Calculated properties

DFT (r2SCAN) gives LuNi (Pnma) a volume of 18.4 Å³/atom. hybrid DFT (HSE06) gives the (101̄1) surface of Pd₂NiSn₄ (R3̄m, No. 166) (7.2 Å thick) a work function of 4.34 eV. DFT (PBEsol) predicts that the (001) surface of FeSi-type chromium monogermanide (9.4 Å thick) (remark: doubtful) has a calculated band gap of 0.00 eV. DFT (r2SCAN) predicts that a Co-on-Rh substitution in ScRh₂NiB (P4/mmm, No. 123) (1 out of 12) has a lattice constant a of 4.079 Å, a lattice constant c of 3.854 Å, a mean distance from the doped site to its 2 nearest neighbours of 1.927 Å and a change in volume per atom of -1.042 %. hybrid DFT (HSE06) predicts that ThFeH₆ (R3̄m, No. 166) has a lattice constant a of 4.375 Å and a lattice constant c of 11.01 Å. AM05 gives a Mn-on-Mo substitution in cubic perovskite BaMoO₃ (Pm3̄m, No. 221) (1 out of 8) (remark: doubtful: it includes the strain energy of another functional's geometry) a substitution energy of 1.10 eV. PBEsol+DMFT gives TaNbVN₃ (P3m1, No. 156) a largest lasting moment of a d shell in the paramagnet of 0.039 μB and a largest instantaneous moment of a d shell of 1.685 μB. rVV10 gives a neutral Sn vacancy defect in SnZnSe₂ (P6₃mc, No. 186) (32-atom supercell) a calculated widest gap near the Fermi level of 0.522 eV and a calculated gap between filled and empty levels of 0.000 eV. r²SCAN+SOC predicts that the (11-20) surface of Nb2CSb (R-3m) (6.5 Å film) (remark: doubtful: it includes the strain energy of another functional's geometry) has a surface energy of 1.90 J/m2. DFT (PBEsol) predicts that La₂YIn₃Te₆ (C2/m, No. 12) has a calculated gap between filled and empty levels of 0.000 eV and a calculated widest gap near the Fermi level of 0.319 eV. DFT (r2SCAN) gives a Na-on-W substitution (site 2 of 2) in monoclinic tungstic oxide (P2₁/c, No. 14) (1 out of 8) (remark: doubtful) a net spin moment of the cell of 5 μB. hybrid DFT (HSE06) predicts that the (001) surface of clinopyroxene NaScGe₂O₆ (10.7 Å thick) has a mean distance to the nearest neighbour of 1.794 Å, a distance between the film's outermost nuclei of 10.40 Å and a shortest distance between two atoms of 1.667 Å. DFT (PBEsol) gives the (101̄0) surface of Mg₄Pd₂Ag₃ (P3̄m1, No. 164) (3.9 Å thick) a surface energy of 1.20 J/m2. In the lab, AlSb (zincblende, F-43m) shows a formation enthalpy of -0.26 eV/atom (300 K). hybrid DFT (HSE06) gives aluminium antimonide (Cm, No. 8) (remark: doubtful: it includes the strain energy of another functional's geometry) a formation energy of 0.13 eV/atom. hybrid DFT (HSE06) predicts that a Hf-on-vanadium substitution in TaV₂Ge₆ (C222, No. 21) (1 out of 8) has a substitution energy of -0.66 eV. DFT (r2SCAN) gives a Ca-on-Mg substitution in zinc-blende magnesium selenide (F4̄3m, No. 216) (1 out of 27) a substitution energy of -0.84 eV.